First-principles data

We ran DFT (PBEsol) on the (0001) facet of hexagonal potassium bismuthide (#194) (t_film = 21.7 Å) and found that its electron affinity is 2.21 eV. We ran HISS on a (100) film of Fr2SnI4 (about 12 Å thick (on the ordered crystal's own axes)) and found that its electron affinity is 3.07 eV. We ran DFT (PBEsol) on I replacing Se in a sheet of ordered GaSe0.5S0.5 (substitution level 1/8) (remark: doubtful) and found that its electron affinity is 4.22 eV. When the (010) surface of Hg2ZnS3 (Cmc21) (7.0 Å film) is calculated with HSE06 hybrid DFT, the electron affinity is 4.20 eV. We ran r2SCAN+D4 on an isolated sheet of In2S2Se (#166) (layer count 1) and found that its electron affinity is 5.81 eV. We ran r2SCAN+rVV10 on the (010) facet of Li3Ni2O6Sb (#12) (t_film = 4.5 Å) and found that its electron affinity is 4.03 eV. We ran r2SCAN meta-GGA on the (001) surface of CsAuSe2S (C2/c) (7.0 Å film) and found that its electron affinity is 3.11 eV. We ran DFT (PBEsol) on the (001) surface of KGeTe3 (P-1) (6.5 Å film) and found that its electron affinity is 3.47 eV. When the (10-10) facet of ordered Sn0.5Ge0.5 (#194) (hydrogen-terminated film, 11.2 Å thick) is calculated with r2SCAN meta-GGA, the electron affinity is 3.90 eV. When the (010) surface of BaPbHgO2Br2 (Cm) (10.3 Å film) is calculated with r2SCAN+rVV10, the electron affinity is 2.23 eV. We ran rMS-RPBEl on an isolated sheet of ordered In0.875Ga0.125Se (#160) (2 monolayers) (remark: doubtful) and found that its electron affinity is 4.29 eV. We ran HSE06 hybrid DFT on the (100) facet of CuOPU (#129) (t_film = 3.7 Å) (remark: doubtful) and found that its electron affinity is 3.45 eV. We ran DFT (PBEsol) on the (001) surface of CsBr3 (Pnma) (14.3 Å film) and found that its electron affinity is 4.13 eV. When an isolated sheet of nickel disulfide (NiS2) is calculated with DFT (PBEsol), the electron affinity is 4.44 eV. When a (010) film of LuYO4 (about 7 Å thick (on the ordered crystal's own axes), with Sc for the outermost Lu) is calculated with DFT (PBEsol), the electron affinity is 1.61 eV. We ran HSE06+D3 on a sheet of Hf3Pt2Se10 (C2/m) (2 layers) and found that its electron affinity is 4.52 eV.